compound & space group & functional & mean atomic volume [Å³/atom] \\
\hline
triclinic Cd$_3$HgTe$_5$Zn & P1 & Stillinger-Weber (force field) & 32.7 \\